{"formula": "C₅H₅NO₄S", "sg": "P2₁2₁2₁, orthorhombic", "xc": "r²SCAN+rVV10", "electron mass (along a) [m_e]": 6.8, "electron mass (along c) [m_e]": 29, "electron mass (along b) [m_e]": 29}
{"formula": "Cs2Rb3CuSb2", "sg": "R-3m", "xc": "r²SCAN+rVV10", "electron mass (in the ab plane) [m_e]": 0.26, "electron mass (along c) [m_e]": 0.20}
{"formula": "CmNbO4", "sg": "P2/c", "xc": "r²SCAN", "electron mass (at 2° from [10−1]) [m_e]": 1.8, "electron mass (along [101]) [m_e]": 3.0, "electron mass (along b) [m_e]": 3.3}
{"formula": "manganese(IV) sulfate", "sg": "C2/m, monoclinic", "xc": "r²SCAN+U+rVV10", "electron mass (at 31° from [101]) [m_e]": 9.5, "electron mass (at 7° from [10−1]) [m_e]": 16, "electron mass (along b) [m_e]": 40}
{"formula": "V₅RbS₈", "sg": "Cm, monoclinic", "xc": "r²SCAN", "electron mass (normal to the ab plane) [m_e]": 1.1, "electron mass (along a) [m_e]": 2.9, "electron mass (along b) [m_e]": 8.8}
{"formula": "CuGdCaS₃", "sg": "Cmcm, orthorhombic", "xc": "r²SCAN", "electron mass (along a) [m_e]": 0.37, "electron mass (along b) [m_e]": 1.4, "electron mass (along c) [m_e]": 2.9}
{"formula": "TlPrP2S7", "sg": "P21/c", "xc": "r²SCAN+rVV10", "electron mass (at 5° from [101]) [m_e]": 1.4, "electron mass (along b) [m_e]": 3.4, "electron mass (at 8° from [10−1]) [m_e]": 5.0}
{"formula": "Pd₂CoK₂O₆", "sg": "C2/m, monoclinic", "xc": "r²SCAN+U", "electron mass (at 20° from a) [m_e]": 1.3, "electron mass (along b) [m_e]": 1.8, "electron mass (at 10° from [101]) [m_e]": 7.5}
{"formula": "MnRb₂S₃", "sg": "Cmce, orthorhombic", "xc": "r²SCAN+rVV10", "electron mass (along a) [m_e]": 0.49, "electron mass (along c) [m_e]": 1.1, "electron mass (along b) [m_e]": 1.1}
{"formula": "Sr2Bi2Te5", "sg": "P-3m1", "xc": "r²SCAN+rVV10", "electron mass (in the ab plane) [m_e]": 0.20, "electron mass (along c) [m_e]": 0.70}
{"formula": "KAs₂", "sg": "C2/m, monoclinic", "xc": "r²SCAN+rVV10", "electron mass (along b) [m_e]": 0.10, "electron mass (at 16° from c) [m_e]": 0.28, "electron mass (at 16° from the normal to the bc plane) [m_e]": 0.71}
{"formula": "TaTe₄I", "sg": "P-1, triclinic", "xc": "r²SCAN+rVV10", "electron mass (at 4° from a) [m_e]": 0.41, "electron mass (at 24° from [011]) [m_e]": 1.7, "electron mass (at 7° from [01−1]) [m_e]": 2.2}